Within MACE-MPA-0 (machine-learned potential), NbP (#109) ((001) plane strained biaxially by -1%) is found to have a strain energy per atom of 4.016 meV/atom and an avg. in-plane stress (+ = tension) of -4.213 GPa.
Within PET-OMat-S (machine-learned potential), Mn2CoNi (Pmmm) (-1.5% biaxial strain in the (001) plane, other dimensions held) is found to have a strain energy per atom of 9.468 meV/atom and an avg. in-plane stress (+ = tension) of -10.25 GPa.
Mg$_{2}$Zn$_{5}$O$_{7}$ (#160) (ε$_{biax}$ = +1% in the (10$\bar{1}$0) plane, all other strains zero) was studied in rigid-ion Morse (force field), where its strain energy per atom equals 2.288 meV/atom and its avg. in-plane stress (+ = tension) equals 3.038 GPa.
Within r2SCAN, BaSrTi$_{2}$O$_{6}$ (#107) ((001) plane strained biaxially by +2.4%) is found to have a strain energy per atom of 13.72 meV/atom and an avg. in-plane stress (+ = tension) of 7.380 GPa.
Within PBEsol, LaScTa2O8 (Cm) (uniaxial strain ε = +2% along [100]) is found to have a strain energy per atom of 1.443 meV/atom and a uniaxial tensile stress (negative in compression) of 2.054 GPa.
Within PBE+D3(BJ), CdTe ((001) plane strained biaxially by +1.2%) is found to have a strain energy per atom of 1.160 meV/atom and an avg. in-plane stress (+ = tension) of 0.439 GPa.
Sc2TaNbO8 (P2) (+6.75% shear strain between [010] and [100]) was studied in PET-OMat-S (machine-learned potential), where its strain energy per atom equals 10.43 meV/atom and its shear stress σ$_{s}$ equals 4.160 GPa.
Within PBEsol, InGa$_{2}$AlSb$_{4}$ (#160) ((0001) plane strained biaxially by +3%) is found to have a strain energy per atom of 16.18 meV/atom and an avg. in-plane stress (+ = tension) of 2.740 GPa.
Within PBE, MgCd$_{3}$Zn$_{4}$O$_{8}$ (#156) (+1% strain along the [0001] axis, no transverse cell relaxation) is found to have a strain energy per atom of 0.706 meV/atom and a uniaxial tensile stress (negative in compression) of 1.870 GPa.
Within PBEsol, CsRbCl2 (P-3m1) (+2% biaxial strain in the (0001) plane) is found to have a strain energy per atom of 2.064 meV/atom and an avg. in-plane stress (+ = tension) of 0.489 GPa.
ZnSc$_{2}$O$_{4}$ (#227) ((001) plane strained biaxially by +2%) was studied in PBEsol, where its strain energy per atom equals 6.817 meV/atom and its avg. in-plane stress (+ = tension) equals 4.589 GPa.
rock-salt TiC (Fm-3m) (+2% uniaxial strain along [001]) was studied in GFN1-xTB (tight binding), where its strain energy per atom equals 4.218 meV/atom and its uniaxial tensile stress (negative in compression) equals 6.592 GPa.
A sheet of SnPtSe4 (+2% biaxial strain in its plane) was studied in PET-MAD-S 1.6 (machine-learned potential), where its strain energy per atom equals 8.808 meV/atom and its mean in-plane 2D stress (positive = tensile) equals 1.637 N/m.
Within MACE-MPA-0 (machine-learned potential), TaNbAsP (Pc) (+0.8% biaxial strain in the (010) plane) is found to have a strain energy per atom of 2.690 meV/atom and an avg. in-plane stress (+ = tension) of 3.180 GPa.
TiHf$_{2}$O$_{6}$ (#21) (+2.4% [100]/[010] shear strain) was studied in PBEsol, where its strain energy per atom equals 0.678 meV/atom and its shear stress σ$_{s}$ equals 0.401 GPa.
Within PBE, In$_{2}$GaPAs$_{2}$ (#156) (+2% [0001] uniaxial strain) is found to have a strain energy per atom of 3.330 meV/atom and a uniaxial tensile stress (negative in compression) of 1.968 GPa.
MgZnO$_{2}$ (#115) (+1.5% [100]/[001] shear strain) was studied in LDA, where its strain energy per atom equals 0.546 meV/atom and its shear stress σ$_{s}$ equals 1.006 GPa.
AgAlS$_{2}$ (#156) (+2% strain along the [1$\bar{1}$00] axis, no transverse cell relaxation) was studied in PBEsol, where its strain energy per atom equals 2.854 meV/atom and its uniaxial tensile stress (negative in compression) equals 2.485 GPa.
Within PBE, ZnS (P3m1) (-1.2% biaxial strain in the (0001) plane) is found to have a strain energy per atom of 2.964 meV/atom and an avg. in-plane stress (+ = tension) of -1.767 GPa.
Within PBEsol, YScGaN$_{3}$ (#156) ((0001) plane strained biaxially by -2.4%) is found to have a strain energy per atom of 19.45 meV/atom and an avg. in-plane stress (+ = tension) of -11.43 GPa.
Within PET-OMat-S (machine-learned potential), AlInGa6Sb8 (F-43m) (+1% biaxial strain in the (110) plane) is found to have a strain energy per atom of 1.756 meV/atom and an avg. in-plane stress (+ = tension) of 0.893 GPa.
Within PBEsol, Ba$_{2}$SrTi$_{3}$O$_{9}$ (#38) ((001) plane strained biaxially by -2.4%) is found to have a strain energy per atom of 17.42 meV/atom and an avg. in-plane stress (+ = tension) of -9.570 GPa.
YScN2 (C2/m) (+3% biaxial strain in the (001) plane) was studied in PBEsol, where its strain energy per atom equals 26.88 meV/atom and its avg. in-plane stress (+ = tension) equals 10.72 GPa.
Within PBEsol, Ba2YNbO6 (Fm-3m) (+5.4% shear strain between [110] and [001]) is found to have a strain energy per atom of 8.868 meV/atom and a shear stress σ$_{s}$ of 3.551 GPa.
A free-standing 2D crystal of ZrS$_{2}$ (in-plane strain: +2%, biaxial) was studied in GFN1-xTB (tight binding), where its strain energy per atom equals 6.505 meV/atom and its mean in-plane 2D stress (positive = tensile) equals 1.212 N/m.
Ni$_{3}$Sn$_{2}$Bi$_{2}$ (#8) (+2% [100] uniaxial strain) was studied in SevenNet-0 (machine-learned potential), where its strain energy per atom equals 1.131 meV/atom and its uniaxial tensile stress (negative in compression) equals 0.780 GPa.
CuPt-ordered Ga$_{2}$PAs ((11$\bar{2}$0) plane strained biaxially by -0.75%) was studied in PBE, where its strain energy per atom equals 1.277 meV/atom and its avg. in-plane stress (+ = tension) equals -1.174 GPa.
Within MACE-MPA-0 (machine-learned potential), W$_{3}$GeSi$_{5}$ (#42) (-3% strain along the [001] axis, no transverse cell relaxation) is found to have a strain energy per atom of 25.50 meV/atom and a uniaxial tensile stress (negative in compression) of -20.50 GPa.
BeCd$_{4}$Zn$_{3}$Te$_{8}$ (#6) ((100) plane strained biaxially by -2%) was studied in PET-MAD-S 1.6 (machine-learned potential), where its strain energy per atom equals 5.713 meV/atom and its avg. in-plane stress (+ = tension) equals -1.511 GPa.
Sr$_{2}$PbTi$_{3}$O$_{9}$ (#123) ((001) plane strained biaxially by -0.5%) was studied in r2SCAN, where its strain energy per atom equals 0.835 meV/atom and its avg. in-plane stress (+ = tension) equals -1.925 GPa.
LaLuTa$_{2}$O$_{8}$ (#5) ((001) plane strained biaxially by -1%) was studied in PET-OMat-S+D3(BJ) (machine-learned potential), where its strain energy per atom equals 1.655 meV/atom and its avg. in-plane stress (+ = tension) equals -2.171 GPa.
Pt$_{6}$PbSb (#123) (-0.75% [110] uniaxial strain) was studied in PBE, where its strain energy per atom equals 0.327 meV/atom and its uniaxial tensile stress (negative in compression) equals -0.795 GPa.